Relaxed structures from a DFT study of In on Si's site next to In on Si's site in Si (Fd-3m)

They can include metastable forms and reference structures, such as a clean host or a free molecule. Learned potentials proposed many of the starting structures, and made any amorphous part.

A periodic cell (In2Si254), relaxed in HSE06:
256
Lattice="-10.8781 10.8781 10.8781 10.8781 -10.8781 10.8781 10.8781 10.8781 -10.8781" pbc="T T T"
Si 9.519 9.522 -9.519
Si 10.888 8.171 -8.161
Si 9.534 6.818 -6.8
Si 6.801 14.949 -6.795
Si 8.142 8.16 -5.458
Si 5.442 5.448 -5.436
Si 8.159 13.592 -5.44
Si 5.444 16.272 -5.397
Si 4.085 4.099 -4.059
Si 9.523 4.082 -4.077
Si 6.797 6.805 -4.078
Si 12.234 6.796 -4.088
Si 9.489 9.521 -4.109
Si 6.779 12.236 -4.095
Si 4.076 14.928 -4.05
Si 10.835 8.153 -2.765
Si 5.442 2.722 -2.711
Si 16.32 2.725 -2.718
Si 8.153 5.437 -2.722
Si 13.59 5.419 -2.739
Si 2.717 5.45 -2.708
Si 5.435 8.16 -2.718
Si 2.718 10.875 -2.718
Si 8.128 10.876 -2.748
Si 5.437 13.579 -2.704
Si 2.721 16.288 -2.69
Si 4.078 1.362 -1.358
Si 14.96 1.361 -1.362
Si 6.797 4.08 -1.354
Si 12.234 4.071 -1.362
Si 4.078 6.805 -1.353
Si 9.511 6.794 -1.364
Si 14.927 6.785 -1.373
Si 6.794 9.518 -1.361
Si 12.171 9.521 -1.426
Si 9.472 12.244 -1.402
Si 6.792 14.958 -1.358
Si 9.534 1.358 -1.341
Si 4.077 12.226 -1.349
Si 1.361 14.942 -1.341
Si 13.4 8.063 -0.095
Si 10.811 10.875 -0.066
Si 10.888 -0.002 0.012
Si 16.314 0.002 0.003
Si 2.715 2.722 -0.001
Si 8.142 2.701 0.002
Si 13.598 2.718 -0.002
Si 5.435 5.44 0.002
Si 10.835 5.393 -0.006
Si 2.717 8.161 0.003
Si 8.154 8.155 -0.003
Si 0.001 10.877 -0.002
Si 5.439 10.874 0.005
Si 2.721 13.587 0.012
Si 8.149 13.6 -0.003
Si 0.019 16.333 0.002
Si 4.078 -1.359 1.361
Si 9.519 -1.361 1.363
Si 14.956 -1.359 1.361
Si 6.788 1.348 1.362
Si 1.362 1.357 1.358
Si 12.243 1.36 1.364
Si 17.678 1.361 1.356
Si 9.489 4.05 1.362
Si -1.349 4.068 1.358
Si 4.076 4.078 1.359
Si 14.955 4.076 1.362
Si 12.171 6.733 1.363
Si 1.358 6.797 1.356
Si 6.794 6.797 1.36
Si -1.357 9.52 1.362
Si 4.078 9.519 1.361
Si 9.51 9.517 1.358
Si 1.359 12.233 1.364
Si 6.796 12.24 1.361
Si -1.33 14.986 1.362
Si 4.08 14.957 1.363
Si 1.371 17.688 1.362
Si 5.436 -2.717 2.721
Si 10.876 -2.721 2.723
Si 2.72 -0.001 2.719
Si 8.157 -0.003 2.721
Si 13.598 -0.001 2.719
Si 19.035 0.001 2.717
Si 0.006 2.713 2.719
Si 5.426 2.709 2.717
Si 10.876 2.716 2.72
Si 16.319 2.718 2.719
Si -2.7 5.419 2.726
Si 2.718 5.44 2.717
Si 8.128 5.41 2.717
Si 13.596 5.431 2.721
Si 10.811 8.092 2.717
Si 0.001 8.157 2.719
Si 5.439 8.164 2.715
Si -2.712 10.88 2.721
Si 2.72 10.878 2.719
Si 8.154 10.876 2.718
Si 0.003 13.599 2.72
Si 5.44 13.6 2.723
Si -2.691 16.347 2.717
Si 2.722 16.318 2.721
Si 4.082 -4.081 4.081
Si 9.519 -4.084 4.083
Si 14.956 -4.077 4.081
Si 1.364 -1.355 4.08
Si 6.8 -1.363 4.081
Si 12.24 -1.362 4.077
Si 17.666 -1.358 4.067
Si -1.359 1.358 4.076
Si 4.074 1.355 4.08
Si 9.519 1.357 4.078
Si 14.953 1.36 4.074
Si 1.361 4.078 4.076
Si 6.779 4.064 4.078
Si 12.234 4.075 4.083
Si 14.954 6.733 4.146
Si -1.352 6.796 4.083
Si 4.077 6.81 4.067
Si 9.472 6.757 4.085
Si -4.013 9.521 4.146
Si 1.359 9.523 4.074
Si 6.796 9.52 4.081
Si -1.356 12.241 4.083
Si 4.081 12.235 4.077
Si -4.038 15.003 4.085
Si 1.363 14.956 4.078
Si 12.141 9.322 4.176
Si 5.442 -5.438 5.444
Si 2.72 -2.721 5.437
Si 8.157 -2.723 5.444
Si 13.594 -2.721 5.441
Si -0.002 0 5.435
Si 5.44 -0.001 5.437
Si 10.884 -0.001 5.433
Si 16.304 -0.002 5.428
Si 2.719 2.721 5.435
Si 8.159 2.718 5.433
Si 13.597 2.716 5.441
Si 0.006 5.438 5.438
Si 10.873 5.432 5.444
Si 5.437 5.455 5.42
Si 2.721 8.171 5.429
Si 8.149 8.155 5.442
Si 0.004 10.878 5.441
Si 5.44 10.882 5.441
Si -2.713 13.602 5.444
Si 2.72 13.592 5.433
Si 0.001 16.316 5.433
Si 13.6 8.093 5.506
Si -2.674 8.153 5.482
Si 10.863 10.848 5.454
Si -5.373 10.875 5.506
Si 6.791 -4.072 6.813
Si 12.234 -4.084 6.798
Si 4.077 -1.358 6.795
Si 9.529 -1.361 6.788
Si 14.954 -1.361 6.798
Si 1.356 1.363 6.795
Si 6.801 1.363 6.79
Si 12.239 1.357 6.798
Si -1.362 4.082 6.794
Si 4.076 4.108 6.769
Si 9.516 4.074 6.801
Si -4.075 6.794 6.806
Si 1.361 6.818 6.783
Si 6.792 6.8 6.8
Si 12.232 6.757 6.845
Si -6.798 9.517 6.807
Si -1.33 9.521 6.828
Si 4.08 9.522 6.798
Si 9.497 9.512 6.819
Si -4.038 12.244 6.845
Si 1.362 12.236 6.798
Si 6.803 12.242 6.798
Si 4.08 14.946 6.788
Si 8.178 0.007 8.138
Si 5.444 2.762 8.113
Si 2.722 5.469 8.13
Si 8.156 -5.437 8.161
Si 5.425 -2.705 8.176
Si 10.872 -2.723 8.16
Si 2.717 0.002 8.151
Si -0.005 2.724 8.152
Si 10.884 2.718 8.158
Si -2.718 5.437 8.164
Si 8.16 5.445 8.157
Si -5.436 8.155 8.163
Si 0.019 8.16 8.175
Si 5.437 8.162 8.16
Si 10.875 8.155 8.167
Si -8.157 10.876 8.162
Si -2.691 10.876 8.189
Si 2.722 10.879 8.16
Si 8.147 10.88 8.17
Si 0.001 13.592 8.158
Si 9.519 -9.515 9.513
Si 6.791 -6.785 9.526
Si 12.234 -6.8 9.513
Si 9.504 -4.072 9.526
Si 12.236 -1.363 9.517
Si 6.813 -1.329 9.504
Si 4.076 1.426 9.452
Si 9.527 1.363 9.516
Si 1.354 4.125 9.476
Si 6.803 4.086 9.514
Si -6.799 6.797 9.523
Si -1.361 6.805 9.52
Si 4.079 6.803 9.517
Si 9.517 6.8 9.525
Si -9.521 9.52 9.52
Si -4.078 9.518 9.523
Si 1.372 9.521 9.529
Si 6.792 9.519 9.525
Si 5.535 0.197 10.782
Si 2.722 2.786 10.812
Si 10.876 -10.874 10.877
Si 8.157 -8.153 10.875
Si 5.424 -5.422 10.892
Si 10.872 -5.438 10.875
Si 8.141 -2.705 10.892
Si 8.204 2.762 10.872
Si -5.441 5.44 10.882
Si -0.003 5.448 10.875
Si 5.442 5.443 10.875
Si -8.155 8.164 10.878
Si -2.721 8.16 10.882
Si 2.723 8.158 10.884
Si 8.157 8.162 10.88
Si -5.445 10.874 10.878
In 4.281 -1.562 12.035
Si 1.264 1.455 12.041
Si 6.865 1.426 12.241
Si -1.38 4.099 12.231
Si 4.08 4.087 12.236
Si -4.086 6.805 12.239
Si 1.357 6.801 12.239
Si 6.8 6.803 12.238
Si 6.812 -4.093 12.268
Si -0.014 2.733 13.568
Si 5.505 2.786 13.595
Si 2.721 5.443 13.596
Si -2.731 5.45 13.6
Si 5.433 8.158 13.593
Si 5.534 -2.815 13.795
In 2.516 0.202 13.801
Si -1.343 1.346 14.944
Si 1.373 4.062 14.944
Si -4.075 4.078 14.961
Si 4.276 1.455 15.053
Si -2.706 2.712 16.31
Si 2.749 2.733 16.331
Si 0.007 5.425 16.31
Si 1.373 1.346 17.66
Si -1.358 4.077 17.675
Si 0.007 2.712 19.023

A periodic cell (In2Si254, charge -1, net moment 1 μB), relaxed in HSE06:
256
Lattice="-10.8781 10.8781 10.8781 10.8781 -10.8781 10.8781 10.8781 10.8781 -10.8781" pbc="T T T"
Si 9.519 9.521 -9.519
Si 10.888 8.17 -8.16
Si 9.532 6.815 -6.8
Si 8.144 8.16 -5.455
Si 5.441 5.444 -5.435
Si 8.158 13.594 -5.441
Si 5.439 16.281 -5.405
Si 9.521 4.08 -4.078
Si 6.797 6.803 -4.079
Si 12.235 6.795 -4.084
Si 9.493 9.519 -4.104
Si 6.782 12.236 -4.093
Si 4.078 14.932 -4.054
Si 4.078 4.11 -4.049
Si 10.844 8.158 -2.756
Si 5.441 2.723 -2.715
Si 16.32 2.723 -2.72
Si 8.155 5.438 -2.72
Si 13.599 5.409 -2.749
Si 2.719 5.459 -2.699
Si 5.437 8.161 -2.717
Si 2.718 10.876 -2.719
Si 8.133 10.878 -2.745
Si 5.437 13.581 -2.705
Si 2.72 16.292 -2.694
Si 4.078 1.361 -1.361
Si 14.959 1.362 -1.361
Si 6.797 4.079 -1.356
Si 12.235 4.075 -1.363
Si 9.514 6.796 -1.363
Si 14.927 6.772 -1.387
Si 6.798 9.518 -1.36
Si 12.187 9.513 -1.407
Si 9.481 12.238 -1.393
Si 6.794 14.957 -1.358
Si 9.532 1.358 -1.343
Si 4.078 6.812 -1.347
Si 4.078 12.227 -1.35
Si 1.361 14.943 -1.343
Si 13.448 8.054 -0.105
Si 10.831 10.883 -0.051
Si 10.888 -0.001 0.011
Si 16.31 0.002 0.007
Si 2.717 2.721 -0.002
Si 8.144 2.703 0.002
Si 13.598 2.721 -0.001
Si 5.437 5.441 0.002
Si 10.844 5.403 0
Si 2.717 8.165 0.007
Si 8.16 8.158 0
Si 5.441 10.874 0.005
Si 2.72 13.588 0.011
Si 0.016 16.331 0.002
Si 4.077 -1.358 1.36
Si 9.519 -1.361 1.362
Si 14.955 -1.36 1.362
Si 6.789 1.349 1.361
Si 1.366 1.353 1.358
Si 12.243 1.362 1.363
Si 17.678 1.362 1.358
Si -1.34 4.059 1.36
Si 4.077 4.078 1.359
Si 9.493 4.054 1.361
Si 14.956 4.08 1.361
Si 1.357 6.798 1.358
Si 6.798 6.798 1.36
Si 12.187 6.752 1.355
Si -1.361 9.519 1.361
Si 4.079 9.52 1.362
Si 9.519 9.519 1.36
Si 1.357 12.233 1.363
Si 6.8 12.239 1.361
Si -1.335 14.983 1.361
Si 4.08 14.957 1.362
Si 1.371 17.687 1.361
Si 5.432 -2.713 2.722
Si 10.877 -2.722 2.721
Si 2.721 -0.002 2.72
Si 8.158 -0.002 2.721
Si 13.599 0 2.718
Si 19.036 0.001 2.717
Si 0.012 2.707 2.719
Si 5.428 2.709 2.718
Si 10.877 2.719 2.72
Si 16.318 2.721 2.719
Si -2.69 5.409 2.718
Si 2.718 5.44 2.717
Si 8.133 5.414 2.719
Si 13.598 5.44 2.719
Si 10.831 8.107 2.724
Si -0.002 8.157 2.719
Si 5.441 8.164 2.716
Si -2.721 10.878 2.719
Si 2.719 10.876 2.718
Si 8.159 10.877 2.719
Si 0.001 13.598 2.72
Si 5.441 13.599 2.722
Si -2.695 16.342 2.719
Si 2.722 16.318 2.721
Si 4.081 -4.08 4.082
Si 9.518 -4.083 4.082
Si 14.956 -4.081 4.081
Si 1.364 -1.356 4.082
Si 6.8 -1.362 4.082
Si 12.244 -1.362 4.073
Si 17.667 -1.358 4.068
Si -1.358 1.357 4.078
Si 4.075 1.355 4.081
Si 9.52 1.358 4.077
Si 14.954 1.362 4.074
Si -4.076 4.075 4.082
Si 1.362 4.077 4.078
Si 6.782 4.065 4.078
Si 12.237 4.081 4.08
Si -1.356 6.795 4.082
Si 4.078 6.809 4.068
Si 9.481 6.765 4.08
Si 14.962 6.752 4.13
Si -4.032 9.513 4.13
Si 1.357 9.522 4.074
Si 6.8 9.519 4.081
Si -1.361 12.238 4.08
Si 4.081 12.231 4.073
Si -4.046 14.994 4.08
Si 1.361 14.955 4.077
Si 12.132 9.369 4.185
Si 5.442 -5.44 5.443
Si 2.72 -2.721 5.441
Si 8.159 -2.723 5.443
Si 13.596 -2.722 5.44
Si -0.001 0 5.438
Si 5.44 -0.001 5.441
Si 10.891 -0.001 5.426
Si 16.306 -0.001 5.429
Si 2.719 2.72 5.438
Si 8.158 2.718 5.435
Si 13.597 2.719 5.44
Si 0.004 5.439 5.437
Si 10.875 5.436 5.442
Si 5.437 5.453 5.423
Si 2.72 8.17 5.429
Si 8.154 8.156 5.443
Si 0 10.878 5.44
Si 5.441 10.88 5.44
Si -2.716 13.601 5.442
Si 2.72 13.585 5.426
Si 0.001 16.317 5.435
Si 13.592 8.107 5.486
Si -2.683 8.158 5.473
Si 10.851 10.848 5.466
Si -5.388 10.883 5.486
Si 6.791 -4.072 6.811
Si 12.235 -4.083 6.799
Si 4.078 -1.359 6.8
Si 9.538 -1.36 6.779
Si 14.955 -1.361 6.798
Si 1.359 1.36 6.8
Si 6.802 1.362 6.794
Si 12.24 1.358 6.797
Si -1.361 4.08 6.796
Si 4.078 4.105 6.774
Si 9.517 4.076 6.8
Si -4.077 6.796 6.802
Si 1.361 6.815 6.785
Si 6.794 6.801 6.799
Si 12.237 6.765 6.836
Si -6.8 9.519 6.798
Si -1.335 9.519 6.824
Si 4.08 9.521 6.798
Si 9.488 9.52 6.829
Si -4.046 12.238 6.835
Si 1.361 12.236 6.797
Si 6.802 12.241 6.8
Si 4.079 14.937 6.779
Si 8.188 -0.001 8.129
Si 5.439 2.753 8.122
Si 2.72 5.464 8.134
Si 8.157 -5.438 8.16
Si 5.429 -2.71 8.176
Si 10.874 -2.723 8.158
Si 2.719 0 8.16
Si -0.004 2.723 8.155
Si 10.882 2.718 8.159
Si -2.719 5.438 8.162
Si 8.159 5.442 8.158
Si -5.439 8.158 8.157
Si 0.016 8.16 8.173
Si 5.436 8.16 8.161
Si 10.874 8.156 8.163
Si -8.158 10.877 8.158
Si -2.695 10.878 8.184
Si 2.722 10.879 8.159
Si 8.138 10.878 8.179
Si 0.001 13.594 8.159
Si 9.518 -9.516 9.515
Si 6.791 -6.787 9.526
Si 12.235 -6.798 9.515
Si 9.506 -4.072 9.526
Si 12.235 -1.362 9.517
Si 6.826 -1.329 9.491
Si 4.084 1.411 9.471
Si 9.522 1.362 9.515
Si 1.359 4.116 9.485
Si 6.802 4.083 9.515
Si -6.799 6.798 9.519
Si -1.36 6.803 9.52
Si 4.079 6.8 9.518
Si 9.518 6.8 9.523
Si -4.079 9.518 9.519
Si 1.371 9.52 9.528
Si 6.786 9.519 9.531
Si 5.544 0.149 10.773
Si 2.714 2.767 10.827
Si 10.877 -10.876 10.876
Si 8.159 -8.155 10.875
Si 5.429 -5.422 10.888
Si 10.874 -5.44 10.875
Si 8.141 -2.71 10.888
Si 10.876 -0.001 10.877
Si -2.724 2.723 10.876
Si 8.195 2.753 10.878
Si -5.442 5.441 10.88
Si -0.004 5.444 10.876
Si 5.439 5.438 10.878
Si -8.155 8.164 10.876
Si -2.722 8.161 10.88
Si 2.723 8.157 10.883
Si 8.156 8.16 10.881
Si -5.444 10.875 10.876
In 4.208 -1.489 12.109
Si 1.254 1.465 12.089
Si 6.846 1.411 12.233
Si -1.39 4.11 12.239
Si 4.079 4.078 12.238
Si -4.093 6.812 12.239
Si 1.358 6.797 12.239
Si 6.799 6.8 12.238
Si 6.825 -4.106 12.268
Si -0.027 2.747 13.567
Si 5.49 2.767 13.603
Si 2.72 5.438 13.597
Si -2.74 5.46 13.598
Si 5.434 8.157 13.594
Si 5.544 -2.824 13.747
In 2.589 0.13 13.728
Si -1.343 1.35 14.948
Si 1.369 4.062 14.948
Si -4.076 4.08 14.96
Si 4.228 1.465 15.063
Si -2.708 2.712 16.31
Si 2.75 2.747 16.344
Si 0.007 5.427 16.31
Si 1.369 1.35 17.66
Si -1.359 4.078 17.676
Si 0.007 2.712 19.025
Si 1.358 -1.359 20.395

A periodic cell (In2Si254), relaxed in DD-r2SCAN (8.5% exact exchange):
256
Lattice="-10.8755 10.8755 10.8755 10.8755 -10.8755 10.8755 10.8755 10.8755 -10.8755" pbc="T T T"
Si 9.516 9.519 -9.517
Si 10.885 8.168 -8.159
Si 9.53 6.816 -6.799
Si 6.798 14.945 -6.794
Si 8.14 8.158 -5.457
Si 5.44 5.446 -5.436
Si 10.873 10.875 -5.442
Si 8.156 13.588 -5.439
Si 5.442 16.268 -5.396
Si 4.084 4.097 -4.06
Si 9.52 4.08 -4.076
Si 6.794 6.803 -4.078
Si 12.23 6.795 -4.087
Si 9.486 9.518 -4.108
Si 6.777 12.233 -4.094
Si 4.075 14.924 -4.05
Si 10.833 8.151 -2.764
Si 5.44 2.721 -2.711
Si 16.315 2.724 -2.718
Si 2.716 5.448 -2.709
Si 8.15 5.435 -2.721
Si 13.586 5.419 -2.738
Si 5.433 8.158 -2.718
Si 2.717 10.872 -2.718
Si 8.126 10.873 -2.747
Si 5.435 13.576 -2.704
Si 2.72 16.285 -2.69
Si 4.076 1.361 -1.358
Si 14.956 1.361 -1.361
Si 6.794 4.079 -1.354
Si 12.23 4.07 -1.362
Si 4.076 6.803 -1.354
Si 9.508 6.792 -1.364
Si 14.923 6.785 -1.372
Si 6.792 9.516 -1.361
Si 12.169 9.518 -1.424
Si 9.47 12.24 -1.401
Si 6.79 14.955 -1.358
Si 4.077 17.671 -1.356
Si 9.53 1.358 -1.341
Si 4.075 12.223 -1.349
Si 1.36 14.938 -1.341
Si 13.4 8.064 -0.093
Si 10.81 10.873 -0.065
Si 10.885 -0.002 0.012
Si 16.309 0.002 0.002
Si 2.714 2.72 -0.002
Si 8.14 2.7 0.001
Si 13.594 2.717 -0.002
Si 5.433 5.439 0.002
Si 10.833 5.393 -0.006
Si 2.716 8.159 0.002
Si 8.151 8.153 -0.004
Si 0 10.874 -0.002
Si 5.437 10.871 0.005
Si 2.72 13.584 0.012
Si 8.147 13.597 -0.004
Si 0.017 16.329 0.001
Si 4.076 -1.359 1.36
Si 9.516 -1.361 1.362
Si 14.952 -1.359 1.36
Si 6.785 1.347 1.361
Si 1.361 1.357 1.357
Si 12.239 1.36 1.364
Si 17.673 1.361 1.356
Si 9.486 4.049 1.362
Si -1.35 4.068 1.358
Si 4.074 4.077 1.358
Si 14.95 4.075 1.361
Si 12.169 6.732 1.361
Si 1.357 6.795 1.356
Si 6.792 6.795 1.359
Si -1.357 9.518 1.361
Si 4.076 9.516 1.36
Si 9.507 9.514 1.357
Si 1.358 12.23 1.364
Si 6.794 12.236 1.36
Si -1.331 14.982 1.362
Si 4.078 14.953 1.362
Si 1.37 17.683 1.361
Si 5.434 -2.717 2.72
Si 10.872 -2.721 2.722
Si 2.718 -0.001 2.718
Si 8.154 -0.003 2.72
Si 13.594 -0.001 2.718
Si 19.03 0.001 2.716
Si 0.005 2.713 2.718
Si 5.425 2.708 2.717
Si 10.873 2.715 2.719
Si 16.314 2.717 2.718
Si -2.701 5.419 2.725
Si 2.717 5.439 2.716
Si 8.126 5.409 2.716
Si 13.591 5.43 2.72
Si 10.81 8.091 2.716
Si 0 8.155 2.718
Si 5.437 8.162 2.714
Si -2.713 10.877 2.72
Si 2.718 10.875 2.718
Si 8.152 10.873 2.716
Si 0.003 13.596 2.719
Si 5.438 13.596 2.722
Si -2.692 16.342 2.716
Si 2.721 16.314 2.72
Si 4.08 -4.08 4.08
Si 9.516 -4.084 4.082
Si 14.951 -4.077 4.08
Si 1.363 -1.355 4.079
Si 6.798 -1.363 4.08
Si 12.236 -1.361 4.075
Si 17.661 -1.358 4.066
Si -1.36 1.357 4.075
Si 4.073 1.354 4.079
Si 9.516 1.356 4.076
Si 14.948 1.36 4.073
Si 1.36 4.077 4.075
Si 6.777 4.063 4.076
Si 12.23 4.074 4.082
Si 14.95 6.732 4.143
Si -1.352 6.795 4.082
Si 4.075 6.808 4.066
Si 9.47 6.755 4.084
Si -4.015 9.518 4.143
Si 1.358 9.52 4.073
Si 6.794 9.517 4.08
Si -1.357 12.238 4.082
Si 4.079 12.232 4.075
Si -4.038 14.999 4.084
Si 1.361 14.953 4.076
Si 12.141 9.323 4.171
Si 5.44 -5.437 5.443
Si 2.719 -2.721 5.436
Si 8.154 -2.723 5.443
Si 13.59 -2.721 5.439
Si 5.438 -0.001 5.436
Si 10.88 -0.001 5.432
Si 16.3 -0.002 5.427
Si 2.718 2.72 5.434
Si 8.156 2.717 5.432
Si 13.593 2.715 5.439
Si 0.005 5.437 5.436
Si 10.87 5.431 5.442
Si 5.435 5.453 5.419
Si 2.72 8.168 5.427
Si 8.147 8.153 5.44
Si 0.003 10.875 5.439
Si 5.438 10.879 5.439
Si -2.713 13.599 5.442
Si 2.718 13.588 5.432
Si 0 16.312 5.432
Si 13.595 8.091 5.502
Si -2.675 8.151 5.479
Si 10.862 10.846 5.45
Si -5.374 10.873 5.502
Si 6.789 -4.071 6.811
Si 12.23 -4.084 6.796
Si 4.075 -1.357 6.793
Si 9.525 -1.361 6.787
Si 14.95 -1.361 6.796
Si 1.355 1.363 6.793
Si 6.798 1.363 6.788
Si 12.235 1.356 6.796
Si -1.363 4.08 6.792
Si 4.075 4.106 6.768
Si 9.513 4.073 6.799
Si -4.075 6.792 6.804
Si 1.36 6.816 6.782
Si 6.79 6.798 6.798
Si 12.228 6.755 6.842
Si -6.797 9.514 6.805
Si -1.331 9.518 6.825
Si 4.078 9.519 6.796
Si 9.496 9.509 6.816
Si -4.038 12.24 6.842
Si 1.361 12.233 6.796
Si 6.801 12.238 6.796
Si 4.079 14.943 6.787
Si 2.716 0.002 8.149
Si 8.174 0.007 8.138
Si -0.006 2.723 8.149
Si 5.442 2.76 8.111
Si 2.72 5.467 8.128
Si 8.153 -5.436 8.158
Si 5.422 -2.705 8.173
Si 10.869 -2.723 8.157
Si 10.88 2.717 8.156
Si -2.718 5.435 8.162
Si 8.158 5.443 8.154
Si -5.436 8.153 8.161
Si 0.017 8.158 8.172
Si 5.435 8.16 8.158
Si 10.872 8.153 8.165
Si -8.156 10.873 8.16
Si -2.692 10.873 8.186
Si 2.721 10.876 8.157
Si 8.145 10.877 8.167
Si 0 13.588 8.156
Si 9.516 -9.513 9.511
Si 6.789 -6.784 9.523
Si 12.23 -6.798 9.511
Si 9.501 -4.071 9.523
Si 12.232 -1.363 9.514
Si 6.808 -1.33 9.503
Si 4.075 1.424 9.451
Si 9.523 1.363 9.513
Si 1.353 4.123 9.474
Si 6.801 4.085 9.511
Si -1.362 6.803 9.517
Si 4.077 6.801 9.514
Si 9.514 6.798 9.522
Si -9.519 9.517 9.518
Si -4.078 9.516 9.52
Si 1.37 9.518 9.526
Si 6.79 9.517 9.522
Si 5.529 0.193 10.783
Si 2.72 2.783 10.81
Si 10.872 -10.872 10.874
Si 8.154 -8.152 10.872
Si 5.422 -5.421 10.889
Si 10.869 -5.437 10.872
Si 8.138 -2.705 10.889
Si 8.2 2.76 10.87
Si -5.441 5.439 10.878
Si -0.004 5.446 10.872
Si 5.44 5.442 10.872
Si -8.154 8.162 10.875
Si -2.721 8.158 10.878
Si 2.722 8.156 10.88
Si 8.154 8.16 10.877
Si -5.444 10.871 10.875
In 4.268 -1.551 12.044
Si 1.266 1.452 12.042
Si 6.861 1.424 12.237
Si -1.379 4.097 12.228
Si 4.079 4.086 12.233
Si -4.085 6.803 12.236
Si 1.356 6.799 12.236
Si 6.798 6.801 12.235
Si 6.808 -4.091 12.264
Si -0.014 2.731 13.565
Si 5.501 2.783 13.592
Si -2.73 5.448 13.596
Si 2.72 5.441 13.592
Si 5.431 8.156 13.59
Si 5.529 -2.812 13.787
In 2.527 0.191 13.785
Si -1.344 1.345 14.94
Si 1.372 4.061 14.94
Si 4.27 1.452 15.046
Si -4.075 4.077 14.957
Si -2.706 2.711 16.306
Si 2.747 2.731 16.326
Si 0.006 5.424 16.306
Si 1.372 1.345 17.656
Si -1.359 4.076 17.67
Si 0.006 2.711 19.018
